Computed values

r²SCAN+rVV10 run on monoclinic (P21/c) HfO2 with Sc on 12.5% of the cation sites and Mo on 6.25% of the cation sites, stress-free, one quasi-random Hf26Sc4Mo2O64 cell finished: effective coordination number of O = 3.3, mean bond length of O = 2.109 Å
r²SCAN+rVV10 run on zinc blende ZnO with Li on 8.33% of the cation sites and Y on 8.33% of the cation sites, stress-free, one quasi-random Zn40Li4Y4O48 cell finished: effective coordination number of O = 3.9, mean bond length of O = 1.981 Å